[DD-PBE0 on HSE06 geometries] GaN, substitutional Os impurity at the Ga site, charge 0, spin 1/2, about Cs symmetry, nucleus: Ga with 4 N at 1.95 to 1.96 Å, 3.19 Å from the atom with the most spin, mean of 2 alike: ⁶⁹Ga quadrupolar coupling constant CQ = -3.11 MHz, N↑ − N↓ in the atom's Voronoi cell = 0.005 electrons
[r2SCAN on HSE06 geometries] β-Ga2O3 in C2/m, F on O's site next to Li on Ga's site, charge 0, spin 1/2, on the Ga site with 4 O at a mean 1.84 Å and the O site with 3 Ga at a mean 1.91 Å, about C1 symmetry, nucleus: Ga with 4 O at 1.83 to 1.86 Å, 3.33 Å from the atom with the most spin: ⁶⁹Ga quadrupolar coupling constant CQ = 15.7 MHz, N↑ − N↓ in the atom's Voronoi cell = -0.002 electrons